First-principles data

When α-CF4 [C2/c] (at 1 GPa) is calculated with rVV10 (remark: doubtful: two programs disagree under rVV10), the harmonic mean of the directional hole effective masses is 6.709 mₑ.

When Li2GeF6 [P321, trigonal] is calculated with DFT-LDA (remark: doubtful), the harmonic mean of the directional hole effective masses is 5.366 mₑ.

When Ca2GeS3 [C2/c, monoclinic] is calculated with DFT-LDA, the harmonic mean of the directional hole effective masses is 0.555 mₑ, the Voigt–Reuss–Hill shear modulus is 36.80 GPa, the Hill Young's modulus EH is 92.62 GPa, the Poisson's ratio νH in the Hill approximation is 0.259 and the longitudinal sound velocity vl (polycrystalline) is 5.859 km/s.

When NaPbHfNbO6 [F-43m, cubic] is calculated with r2SCAN meta-GGA (remark: doubtful), the harmonic mean of the directional hole effective masses is 1.688 mₑ.

We ran r2SCAN meta-GGA on Cu2HgGeS2Se2 [Fmm2, orthorhombic] (remark: doubtful: the gap is so narrow that the bands may be inverted) and found that its harmonic mean of the directional hole effective masses is 0.799 mₑ.

When SiH3F2NOS [P-1, triclinic] (external pressure of 0.5 GPa) is calculated with rVV10 (remark: doubtful), the harmonic mean of the directional hole effective masses is 5.115 mₑ.

When SrScF5 [Immm] is calculated with r2SCAN meta-GGA (remark: doubtful), the harmonic mean of the directional hole effective masses is 7.364 mₑ.

We ran r2SCAN+rVV10 on ScBiS3 [R3c, rhombohedral] (-2% isotropic strain within the (0001) plane) and found that its harmonic mean of the directional hole effective masses is 0.967 mₑ.

When ordered ZnSe0.2Te0.8 [I-4, tetragonal] is calculated with GLLB-SC, the harmonic mean of the directional hole effective masses is 0.226 mₑ.

We ran HSE06 hybrid DFT on delafossite LaCuO2 (biaxially strained by +1.6% in the (10-10) plane, cell otherwise fixed) (remark: doubtful) and found that its harmonic mean of the directional hole effective masses is 2.764 mₑ.

When Li2RaGeSe4 [I-42m, tetragonal] ([100] axis strained uniaxially by -2.4%) is calculated with DFT (PBEsol), the harmonic mean of the directional hole effective masses is 0.781 mₑ, the energy difference ΔE with respect to the unstrained lattice is 2.088 meV per atom and the applied uniaxial stress (σ > 0 for tension) is -1.065 GPa.

We ran r2SCAN meta-GGA on RbCuCaS2 [Cmme, orthorhombic] and found that its harmonic mean of the directional hole effective masses is 1.988 mₑ.

When SrCu2O2 [I41/amd] (+2% biaxial strain in the (001) plane, other dimensions held) is calculated with DFT (PBEsol), the harmonic mean of the directional hole effective masses is 0.750 mₑ, the energy difference ΔE with respect to the unstrained lattice is 4.576 meV per atom and the direction-averaged in-plane stress σip (positive for tension) is 2.725 GPa.

We ran WC on MgZn5S6 [P3m1, trigonal] and found that its harmonic mean of the directional hole effective masses is 0.469 mₑ.

When Li4Sr4Bi3Sb [I4mm, tetragonal] ([100] axis strained uniaxially by -0.75%) is calculated with DFT (PBEsol) (remark: doubtful), the harmonic mean of the directional hole effective masses is 0.184 mₑ.

When Mg2C3 [Pnnm] (-1% biaxial strain in the (001) plane) is calculated with rSCAN, the harmonic mean of the directional hole effective masses is 1.266 mₑ, the energy difference ΔE with respect to the unstrained lattice is 1.844 meV per atom and the direction-averaged in-plane stress σip (positive for tension) is -2.128 GPa.